First-principles data

SrAu3Ga (P63/mmc) | r2SCAN | volume: 22 Å³ per atom
Ba9 N12 Ta2 (P$\bar{1}$) | r2SCAN | hole mass (at 14° from [10−1]): 6.5 m_e | hole mass (at 18° from [1−11]): 13 m_e | hole mass (at 13° from b): 21 m_e
Al1 Ga1 Mg1 Zr1 (Pmmm) | r2SCAN | volume: 18 Å³ per atom
Ni1 Ti3 (Pm$\bar{3}$n) | r2SCAN | colour CIELAB (L*): 84 | colour CIELAB (a*): -4 | colour CIELAB (b*): 14 | colour CIELAB (C*): 14
N1 Ti1 (P6$_3$/mmc) | r2SCAN | mean Bader basin volume (Ti): 8.6 Å³ | mean Bader basin volume (N): 13.7 Å³
Co1 Mn3 W2 (R$\bar{3}$m) | r2SCAN | elastic constant (C11): 368 GPa | elastic constant (C12): 86.9 GPa | elastic constant (C13): 118 GPa | elastic constant (C33): 460 GPa | elastic constant (C44): 142 GPa | elastic constant (C14): 14.1 GPa
F6 Mg1 Ni1 Zn1 (P$\bar{3}$1c) | r2SCAN+U | nearest neighbours (Mg–F): 1.98 Å | nearest neighbours (Ni–F): 2.03 Å | nearest neighbours (Zn–F): 2.03 Å
LaPdPtIn (R3m) | r2SCAN | field gradient Vzz (La): -9.08 ×10²¹ V/m² | field gradient's asymmetry (La): 0.00 | quadrupole coupling size (La): 45.2 MHz | highest NQR line (La): 9.69 MHz | field gradient Vzz (Pd): 9.24 ×10²¹ V/m² | field gradient's asymmetry (Pd): 0.00
Ca2 Ga1 Mn1 S5 (Cmc2$_1$) | r2SCAN | elastic constant (C11): 128 GPa | elastic constant (C12): 30.8 GPa | elastic constant (C13): 26.6 GPa | elastic constant (C22): 68.1 GPa | elastic constant (C23): 40.2 GPa | elastic constant (C33): 75.2 GPa
Pd1 Zn2 Zr1 (F$\bar{4}$3m) | r2SCAN | plasma frequency: 3.64 eV | rms Fermi velocity: 4.62 ×10⁵ m/s | resistivity times mean free path: 18.7 ×10⁻¹⁶ Ω m²
Se3 Si1 Y4 (I4/mmm) | r2SCAN | volume: 24 Å³ per atom
B2 Co1 Mn1 Y1 (I$\bar{4}$m2) | r2SCAN | interband ε2 (0.5 eV): 12 | interband ε2 (0.75 eV): 13 | interband ε2 (1 eV): 26 | interband ε2 (1.25 eV): 28 | interband ε2 (1.5 eV): 23 | interband ε2 (2 eV): 16
P1 Ru5 V2 (Pbam) | r2SCAN | reflectance (450 nm): 65 % | reflectance (550 nm): 63 % | reflectance (633 nm): 64 % | reflectance (650 nm): 64 %
Br6 Cu1 Tc1 (C2/m) | r2SCAN+rVV10 | hole mass (at 13° from [10−1]): 1.3 m_e | hole mass (at 13° from [101]): 3.0 m_e
Co1 F7 Li4 (Imm2) | r2SCAN+U shifted to the HSE06 gap | refractive index at long wavelengths: 1.41 | electronic permittivity: 1.99 | refractive index at 589 nm: 1.43 | Abbe number: 36 | onset of direct absorption at 1 per μm: 4.41 eV | calculated onset above band gap: 0.26 eV
FeCo6Rh (Amm2) | r2SCAN | mean Bader basin volume (Fe): 10.6 Å³ | mean Bader basin volume (Co): 11.0 Å³ | mean Bader basin volume (Rh): 15.2 Å³